Compound & Symmetry & System & Method & Remark & Result \\
\hline
LiNbO3 & - & (0001) film, about 9 Å thick, with Na for the outermost Li & HSE06@PBE & - & conduction band minimum below the vacuum level 0.50 eV \\
Al$_{2}$Ga$_{5}$InP$_{6}$Sb$_{2}$ & Fmm2 & - & LDA & - & CBM effective mass 0.09 m0 \\
Ga$_{4}$In$_{4}$As$_{3}$P$_{5}$ & Amm2 & - & LDA & - & harmonic mean of the directional hole effective masses 0.084 m0 \\
MgCdS2 & P4/mmm & (110) surface, 10.6 Å film & PBE & - & computed minimum vertical band gap 1.474 eV \\
ZnCd$_{2}$S$_{2}$Se & Imm2 & (010) slab, film thickness 18.2 Å & PBEsol+D3(BJ) & - & valence band maximum below the vacuum level 5.78 eV \\
Sn$_{2}$Ge$_{2}$H & - & atomically thin sheet, F substituted for the outermost H atoms & LDA & - & computed E$_{gap}$ 0.00 eV \\
zinc-blende GaSb & F-43m & - & PBEsol & - & volume 28.5 Å³/atom \\
TiZrSr$_{2}$O$_{6}$ & P4mm & - & PBE & - & density ρ 5.021 g/cm³; cell parameter a 5.686 Å; cell length c 4.198 Å \\
Pb$_{4}$Cs$_{4}$BrCl$_{11}$ & Pm & - & MS2 & - & harmonic mean of the directional hole effective masses 2.333 m0 \\
TiNiZn$_{3}$SiO$_{8}$ & R3m & - & rigid-ion Morse (force field) & - & bulk modulus B 176 GPa \\
SrNi2Ge2 & I4/mmm & (100) surface, 6.3 Å film & PBE & - & γ$_{surf}$ 0.99 J/m2 \\
aluminium nitride (AlN) & - & atomically thin sheet & PBE & - & conduction band minimum below the vacuum level 2.42 eV \\
alpha-CsReO4 & I41/amd & - & SCAN & - & computed minimum vertical band gap 4.593 eV \\
W$_{2}$Se$_{3}$Te & P2$_{1}$/m & atomically thin sheet, 1L & optB86b-vdW & doubtful: it includes the strain energy of another functional's geometry & formation energy -0.33 eV/atom \\
zinc-blende GaBi & F-43m & (110) surface, 9.0 Å film & PBEsol & - & valence band maximum below the vacuum level 4.05 eV \\
Ga$_{2}$In$_{2}$PAs$_{3}$ & Cm & (010) slab, film thickness 10.3 Å & PBEsol & - & conduction band minimum below the vacuum level 4.20 eV \\